{"formula": "Al6GaSb3As4", "sg": "C2/m, #12", "xc": "PET-MAD-S 1.6 (machine-learned potential)", "remark": "without LO-TO splitting", "top zone-centre optical mode [1/cm]": 268}
{"formula": "MgYAu2Cd2", "sg": "P-3m1", "case": "+1% biaxial strain in the (0001) plane", "xc": "r²SCAN", "V/N [Å³ per atom]": 21.4}